Calculated properties

Within HISS, an In vacancy with added 2 H near the interface of amorphous HfO2 on amorphous In2O3 (3.0 Å into the amorphous In2O3 from interface 1) (remark: one site in one model; a metastable level in HSE06; includes a wider rearrangement of the stack; the same calculation in HSE06 missed its lab check) is found to have a transition level above valence band of amorphous In2O3 (0/-1) of 1.39 eV.